Computed values

A lithium dopant on a silver site in SrAu$_2$Ag$_2$ (I4/mmm, tetragonal) (1 in 10) was studied in HISS, where its DOS within ~0.4 eV of E$_F$ equals 0.282 states/eV per atom.
Within HSE06, Ti$_4$CuTe$_8$ (F$\bar{4}$3m, cubic) is found to have a computed energy band gap of 0.00 eV.
Within GGA-PBEsol, an antimony dopant on a magnesium site in rubidium magnesium chloride (RbMgCl$_3$) (Pm$\bar{3}$m, cubic) (1 in 7) is found to have a net μ$_{spin}$ per cell of 1 μB and a largest atomic spin magnetic moment of 0.390 μB.
Within GGA-PBEsol, the neutral vanadium vacancy in vanadium(III) fluoride (VF$_3$) (Pm$\bar{3}$m, cubic) (32-atom cell, F-rich) is found to have a formation energy E$_f$ of -7.66 eV.
A niobium dopant on a tin site in IrSn$_2$ (Fm$\bar{3}$m, cubic) (1 in 16) was studied in r²SCAN, where its cell parameter a equals 6.348 angstrom, its avg. dopant–NN distance (4 neighbors) equals 2.632 angstrom and its ΔV/V (per-atom volumes) equals -0.621 %.
A neutral nitrogen-on-carbon antisite in NaHCN$_2$ (Pbcm, orthorhombic) (40-atom cell) was studied in BLYP (remark: doubtful), where its computed maximum bandgap in the neighbourhood of the Fermi energy equals 1.503 eV.
A scandium dopant on a vanadium site in 1T-vanadium diselenide (P$\bar{3}$m1, trigonal) (1 in 9) was studied in r²SCAN, where its DOS within ~0.4 eV of E$_F$ equals 0.489 states/eV per atom, its spin polarisation of the electronic states near the Fermi level equals 67.42 %, its net μ$_{spin}$ per cell equals 8.188 μB and its largest atomic spin magnetic moment equals 1.364 μB.
Within PBEsol+D3, F substituting for O (site 2 of 4) in LaPO4 (P21/c) (1 in 16) is found to have a net μ$_{spin}$ per cell of 1 μB and a largest atomic spin magnetic moment of 0.348 μB.
Within r²SCAN, BaCaCdPBi (Cmc2$_1$, orthorhombic) is found to have an average volume per atom of 30.8 Å^3/atom.
Ga$_7$AlSiAs$_7$ (P1, triclinic) (far pair) was studied in r2SCAN+D3(BJ)-ATM, where its computed maximum bandgap in the neighbourhood of the Fermi energy equals 1.213 eV and its computed energy of the lowest unoccupied state relative to the highest occupied state equals 0.000 eV.
the ScRu$_3$Sn$_2$ (10$\bar{1}$0) surface (P$\bar{3}$m1, trigonal) (11.7 Å film) was studied in GGA-PBEsol, where its DOS within ~0.2 eV of E$_F$ equals 0.635 states/eV per atom.
Within r²SCAN, a phosphorus dopant on a nitrogen site in perovskite LaZrNO$_2$ (1 in 8) is found to have a substitutional energy of 2.28 eV.
Within MS1, the (11-20) surface of RbGaPH (P3m1) (3.9 Å film) (remark: doubtful: it includes the strain energy of another functional's geometry) is found to have a specific surface energy of 0.34 J m-2.
Within PET-OMat-S (machine-learned potential), Sr2AuN (R3m) is found to have an elastic constant C$_{44}$ of 23.95 GPa, a VRH Poisson's ratio of 0.270, a v$_L$ (polycrystal) of 3.369 km/s, a shear sound speed (polycrystalline) of 1.893 km/s and a Debye characteristic temperature from elastic data of 215.0 K.
Within GGA-PBEsol, Ti$_8$Co$_5$Ir$_3$ (I4/mmm, tetragonal) is found to have an average volume per atom of 13.6 Å^3/atom.
A tantalum dopant on a niobium site in Mg$_3$Nb$_6$O$_{11}$ (P$\bar{3}$m1, trigonal) (1 in 12) was studied in vdW-DF-C09 (remark: doubtful: it includes the strain energy of another functional's geometry), where its substitutional energy equals -0.03 eV.